Calculated properties

[LC-ωPBE] dangling bond of O3≡Si• type near the Si(001)/SiO₂ interface, 3.1 Å into the amorphous SiO2 from interface 1, total charge 0, reaction: Si• + HF → Si-F + H (remark: one path at one site in one model; not checked against measurements): forward reaction barrier = 0.93 eV
[r2SCAN+rVV10] a Si dangling bond (backed by two O and one Si) near the interface of SiO2 on Si0.75Ge0.25(110) strained to Si, 1.4 Å into the amorphous SiO2 from interface 1, total charge 0, reaction: Si• + H2S → Si-SH + H (remark: one path at one site in one model; the bonds that change differ from those named; the released atom ends up bonded, not free; may include a change elsewhere in the stack; not checked against measurements): forward reaction barrier = 0.20 eV, activation energy for the reverse reaction, Ea,r = 1.53 eV, ΔE = E_final − E_initial = -1.33 eV
[r2SCAN] ordinary near-interface As–As bond in Al₂O₃/In₀.₅Ga₀.₅As(001) (As-terminated substrate), 1.2 Å into the In0.5Ga0.5As from interface 1, the upper As-terminated (001) face of In0.5Ga0.5As against Al2O3, total charge 0, reaction: among the atoms of As-As + HCl, a step that breaks As-As and As-H and forms As-As and As-H (remark: one path at one site in one model; a more direct path may be much lower; not checked against measurements): forward reaction barrier = 1.65 eV, activation energy for the reverse reaction, Ea,r = 2.43 eV
[r2SCAN] dangling bond of C3≡Si• type near the SiO₂/4H-SiC(11-20) interface, 0.8 Å into the 4H-SiC from interface 1, total charge +1, reaction: Si-H + H in a bond of the channel → bare Si + H2 (remark: one path at one site in one model; the bonds that change differ from those named; the H2 is bound to the site; may include a change elsewhere in the stack; the same calculation in HSE06 missed its lab check): forward reaction barrier = 1.06 eV, activation energy for the reverse reaction, Ea,r = 0.78 eV, ΔE = E_final − E_initial = 0.28 eV
[r2SCAN+rVV10] regular Si-O bond near the HfSiO₄/Si(001) interface, 0.1 Å into the Si from interface 1, the upper (001) face of Si against HfSiO4, total charge 0, reaction: Si-O + H2 → Si-H + H-O (remark: one path at one site in one model; not checked against measurements): forward reaction barrier = 2.18 eV, activation energy for the reverse reaction, Ea,r = 1.04 eV, ΔE = E_final − E_initial = 1.14 eV
[HISS] ordinary Si–O bond near the interface between the SiO₂ film and the polar surfaces of GaN, 1.4 Å into the amorphous SiO2 from interface 2, the N face, (000-1), of GaN against SiO2, total charge 0, reaction: Si-O + H2 → Si-H + H-O (remark: one path at one site in one model; the bonds that change differ from those named; may include a change elsewhere in the stack; not checked against measurements): forward reaction barrier = 3.24 eV, activation energy for the reverse reaction, Ea,r = 1.62 eV, ΔE = E_final − E_initial = 1.62 eV
[RPBE] a Ge dangling bond (backed by two Si and one Ge) near the interface of SiO2 on relaxed Si0.5Ge0.5(001), 0.5 Å into the Si0.5Ge0.5 from interface 2, total charge 0, reaction: Ge• + H2O → Ge-OH + H (remark: one path at one site in one model; the released atom ends up bonded, not free; not checked against measurements): forward reaction barrier = 1.10 eV, activation energy for the reverse reaction, Ea,r = 0.71 eV, ΔE = E_final − E_initial = 0.39 eV